Simulation summary

With r2SCAN meta-GGA, we obtain for Pd3PtPb4 (Pm, no. 6) a density ρ of 13.04 g/cm3, a mean nearest-neighbour (NN) spacing of 2.759 angstrom, a b-axis lattice constant of 4.072 angstrom, a conventional-cell β of 90.15 ° and an average Pb-site bond length (6 nearest neighbors) of 2.832 angstrom.

Calculations on ordered Cd0.75Hg0.25S0.75Se0.25 (R3m, no. 160) with PET-OMat-S (machine-learned potential) yield a K_0 of 50 GPa.